Simulation summary

At the DFT (r2SCAN) level, intermetallic Li3Mg2CuTl (space group No. 160) shows a V/N of 17.7 A^3/atom.

At the DFT (r2SCAN) level, intermetallic LuIr2Be2 (space group No. 139) shows a V/N of 14.5 A^3/atom.